Simulation summary

tetragonal InBa2O3Br (space group P4/nmm, no. 129), +1% biaxial strain parallel to (001) | r2SCAN | softest optical mode frequency at q = 0 (negative if unstable): 38.16 cm^-1 | average high-frequency dielectric constant: 3.991 | long-wavelength index of refraction (isotropic average): 1.998
tetragonal ZnPd5Se (space group P4/mmm, no. 123) | r2SCAN | softest optical mode frequency at q = 0 (negative if unstable): 81.09 cm^-1
cubic MnCrNb2 (space group Fm-3m, no. 225), +2% uniaxial deformation along [001], cell otherwise fixed | r2SCAN | softest optical mode frequency at q = 0 (negative if unstable): 217.9 cm^-1
monoclinic HgCdSeTe (space group Pm, no. 6), +1.6% uniaxial deformation along [001], cell otherwise fixed | N12 | softest optical mode frequency at q = 0 (negative if unstable): 24.60 cm^-1
Fe2CoSi (space group F-43m), on the lattice of Fe2CoGe | PET-OMat-S (machine-learned potential) | softest optical mode frequency at q = 0 (negative if unstable): 227.4 cm^-1
hexagonal TiO (space group P-62m, no. 189), +4.5% biaxial strain parallel to (0001) | r2SCAN | softest optical mode frequency at q = 0 (negative if unstable): 244.2 cm^-1
monoclinic Cs2HOCl (space group P21/m, no. 11), at the lattice parameters of Rb2HOCl | r2SCAN | softest optical mode frequency at q = 0 (negative if unstable): 27.74 cm^-1 | average high-frequency dielectric constant: 2.754 | long-wavelength index of refraction (isotropic average): 1.660
tetragonal In2CdS4 (space group I-42m, no. 121), at the lattice parameters of CdIn2Se4 | PBEsol | softest optical mode frequency at q = 0 (negative if unstable): 68.01 cm^-1
orthorhombic InCu2Sr2 (space group Immm, no. 71) | PET-OMat-S (machine-learned potential) | softest optical mode frequency at q = 0 (negative if unstable): 73.28 cm^-1
CaSn2Sb (space group P4/mmm), -1.5% biaxial strain in the (001) plane | HSE06 | softest optical mode frequency at q = 0 (negative if unstable): 43.75 cm^-1
monoclinic LaTe2 (space group C2/m, no. 12) | r2SCAN | softest optical mode frequency at q = 0 (negative if unstable): 42.33 cm^-1
triclinic AgTiF6 (space group P-1, no. 2), +1.5% (001) biaxial strain, out-of-plane dimension fixed | MACE-MPA-0 (machine-learned potential) | softest optical mode frequency at q = 0 (negative if unstable): 37.51 cm^-1
Nb2CSb MAX phase | SevenNet-l3i5 (machine-learned potential) | softest optical mode frequency at q = 0 (negative if unstable): 48.55 cm^-1
monoclinic ZrScLa2P4 (space group P2/m, no. 10) | PET-OMAD-S (machine-learned potential) | softest optical mode frequency at q = 0 (negative if unstable): 85.99 cm^-1
tetragonal Zn2GeO4 (space group I-42d, no. 122), under 9 GPa pressure | r2SCAN+D3(BJ)-ATM | softest optical mode frequency at q = 0 (negative if unstable): 71.60 cm^-1 | average high-frequency dielectric constant: 3.609 | long-wavelength index of refraction (isotropic average): 1.900 | optical anisotropy Δn (ne − no): -0.020; vs observed: Zn2GeO4 (hexagonal, R-3) at ambient pressure: refractive index = 1.769 (at 589 nm, in the basal plane)
trigonal In4NAs3 (space group P3m1, no. 156), under 3 GPa pressure | MACE-MPA-0 (machine-learned potential) | softest optical mode frequency at q = 0 (negative if unstable): 29.28 cm^-1
HfMoCN (space group P31m) | PBEsol | softest optical mode frequency at q = 0 (negative if unstable): 116.9 cm^-1 | ab-plane electron-phonon resistivity at room temperature: 114.0 μΩ-cm | c-axis electron-phonon resistivity at room temperature: 92.73 μΩ-cm | dimensionless electron–phonon coupling λel-ph: 0.912 | electron mean free path at room temperature: 1.982 nm
rhombohedral Al2AsBi (space group R3m, no. 160) | PBEsol | softest optical mode frequency at q = 0 (negative if unstable): 28.05 cm^-1 | orientation-averaged phonon thermal conductivity at room temperature: 9.594 W/m-K | κL (⊥ c, 300 K): 11.88 W/m-K | average κL at room temperature (isotopically pure): 9.594 W/m-K
FeCoNi (space group I4mm) | MACE-MPA-0 (machine-learned potential) | softest optical mode frequency at q = 0 (negative if unstable): 133.9 cm^-1
rock-salt InN (space group Fm-3m, no. 225), -2.4% biaxial strain parallel to (110) | SOGGA | softest optical mode frequency at q = 0 (negative if unstable): 285.2 cm^-1
tetragonal Al4P3As (space group P-4m2, no. 115), uniaxial strain ε = -0.8% along [100] | PBEsol | softest optical mode frequency at q = 0 (negative if unstable): 91.03 cm^-1 | orientation-averaged phonon thermal conductivity at room temperature: 41.23 W/m-K | κL (⊥ c, 300 K): 46.27 W/m-K | κph ∥ c at room temperature: 31.14 W/m-K | average κL at room temperature (isotopically pure): 41.23 W/m-K
PbBiO2F (space group P21/m), +1.5% uniaxial strain along [001] | r2SCAN | softest optical mode frequency at q = 0 (negative if unstable): 46.73 cm^-1 | average high-frequency dielectric constant: 4.607 | long-wavelength index of refraction (isotropic average): 2.146
tetragonal GaNaSiO4 (space group I-4, no. 82) | PBEsol | softest optical mode frequency at q = 0 (negative if unstable): 124.2 cm^-1
orthorhombic Ca3BrCl5 (space group Amm2, no. 38) | r2SCAN | softest optical mode frequency at q = 0 (negative if unstable): 53.21 cm^-1 | average high-frequency dielectric constant: 3.179 | long-wavelength index of refraction (isotropic average): 1.783
MgZn2S3 (space group P3m1), on the lattice of MgCd2S3 | HSE06 | softest optical mode frequency at q = 0 (negative if unstable): 42.40 cm^-1
cubic TaHf3O (space group Pm-3m, no. 221), uniaxial strain ε = +4.5% along [110] | PET-OMat-S (machine-learned potential) | softest optical mode frequency at q = 0 (negative if unstable): 88.67 cm^-1
tetragonal Ca3BaSe4 (space group P4/mmm, no. 123), under 8 GPa pressure | PBEsol | softest optical mode frequency at q = 0 (negative if unstable): 41.21 cm^-1 | average high-frequency dielectric constant: 6.299 | long-wavelength index of refraction (isotropic average): 2.510 | optical anisotropy Δn (ne − no): 0.006
PbSn5Te6 (space group C2/m) | r2SCAN | softest optical mode frequency at q = 0 (negative if unstable): -44.69 cm^-1
Sc4HfCu (space group P4/mmm) | PET-OMat-S (machine-learned potential) | softest optical mode frequency at q = 0 (negative if unstable): 57.72 cm^-1
hexagonal SnZr6Ag (space group P-6m2, no. 187) | PET-OMAD-S (machine-learned potential) | softest optical mode frequency at q = 0 (negative if unstable): 69.46 cm^-1
trigonal AlInN2 (space group P3m1, no. 156), under 4 GPa pressure | PBEsol | softest optical mode frequency at q = 0 (negative if unstable): 139.0 cm^-1 | orientation-averaged phonon thermal conductivity at room temperature: 98.83 W/m-K | κL (⊥ c, 300 K): 108.5 W/m-K | κph ∥ c at room temperature: 79.42 W/m-K | average κL at room temperature (isotopically pure): 99.95 W/m-K
rhombohedral Mg2STe (space group R3m, no. 160) | r2SCAN | softest optical mode frequency at q = 0 (negative if unstable): 64.74 cm^-1 | orientation-averaged phonon thermal conductivity at room temperature: 11.85 W/m-K | κL (⊥ c, 300 K): 13.26 W/m-K | κph ∥ c at room temperature: 9.032 W/m-K | average κL at room temperature (isotopically pure): 12.54 W/m-K